{"formula": "single Ru atom adsorbed at an A-type, square-microfaceted step of Os(0001)", "xc": "GGA-PBEsol", "energy change for attachment to the step from the lower terrace, relative to the terrace site [eV]": -1.475}
{"formula": "lone Pt adatom at a step of Ta(110) whose edge runs along a close-packed row", "xc": "r2SCAN+rVV10", "remark": "the program warned about an electronic state; the slab's magnetism may be an artefact", "energy change for attachment to the step from the lower terrace, relative to the terrace site [eV]": -0.498}